triclinic ScTi7Ta8C16 in P-1, (013) surface | r2SCAN | surface energy 1.66 J/m2